Crystal	Space group	Functional	Cell volume per atom [Å3/atom]
Ti3HfO8	C222, no. 21	CHGNet 0.3.0 (machine-learned potential)	12.3